DFT results

SSeSi (P21/c, monoclinic) was studied in r2SCAN+rVV10, where its density equals 3.08 g/cm^3, its formation energy ΔE_cp relative to the most competing phases equals 6 meV atom⁻¹ and its energy of cohesion equals 4.14 eV/atom. When SSeSi (phase not stated) is measured, the density is 2.63 g/cm³ (orthorhombic, shock-synthesised).
Within AFQMC on the volume (with the RPA's size correction), Al2CNOSc (R3m, rhombohedral) is found to have a V_0 (AFQMC) of 11.21 A^3/atom, an AFQMC volume correction of 0.4 % and a bulk modulus K calculated with AFQMC of 187.3 GPa.